- PbTiO3/K0.5Na0.5NbO3 on KSbO3(001): a dielectric-dependent hybrid + spin-orbit coupling hole barrier from the first layer into the second 1.01 eV, calculated first layer's gap 2.42 eV, calculated second layer's gap 3.01 eV
- β-Al0.25In0.5Ga1.25O3/β-Al1.25In0.25Ga0.5O3 on β-Ga2O3(010): a dielectric-dependent hybrid + spin-orbit coupling (remark: this method failed a lab check: barrier for holes) hole barrier from the first layer into the second 0.250 eV
- WP₂(010) [Cmc2₁]/MoP₂(010) [Cmc2₁]: r2SCAN+rVV10 work of separation 3.50 J/m², shortest distance across 2.50 Å, contact potential 0.108 eV
- I4/mmm CsAuCl3(001) on P21/c TaON(100): r2SCAN+rVV10 work of separation 0.243 J/m², shortest distance across 2.96 Å, interface dipole -0.923 eV
- SrPd₅(0001) [P6/mmm]/LaAlO₃(0001) [R-3c]: r2SCAN+rVV10 (remark: this method failed a lab check: work of separation) work of separation 1.29 J/m²
- Ni₂In₃(10-10) [P-3m1]/BeSiN₂(010) [Pna2₁]: r2SCAN+rVV10 shortest distance across 1.91 Å, interface dipole -0.537 eV
- Pt(110) [Fm-3m]/Hf₂Si(211) [I4/mcm]: r2SCAN+rVV10 work of separation 5.63 J/m², shortest distance across 2.31 Å, contact potential 1.21 eV
- ZrN(100) [Fm-3m]/TiC(100) [Fm-3m]: r2SCAN+rVV10 work of separation 1.74 J/m², shortest distance across 2.48 Å, contact potential -2.41 eV
- SrSc₄Pt₅ (P4/mmm, No. 123): r2SCAN+rVV10 net moment 0.0 μB/atom
- RuSb₂(110) [Pnnm]/ZnAs(010) [Pbca]: r2SCAN+rVV10 work of separation 0.866 J/m², shortest distance across 2.61 Å, interface dipole -0.264 eV
- junction between Cd₀.₉₃₇₅Zn₀.₀₆₂₅Se and Hg₀.₁₈₇₅Cd₀.₀₆₂₅Mg₀.₇₅Se on a (001) Zn₀.₁₂₅Cd₀.₈₇₅Se substrate: HSE06 + spin-orbit coupling electron barrier from the first layer into the second 0.482 eV, hole barrier from the first layer into the second 0.393 eV, calculated first layer's gap 1.41 eV, calculated second layer's gap 2.28 eV
- ZrO₂(111) [Fm-3m]/SbI₃(0001) [R-3]: r2SCAN+rVV10 work of separation 0.365 J/m², shortest distance across 2.96 Å, interface dipole 0.270 eV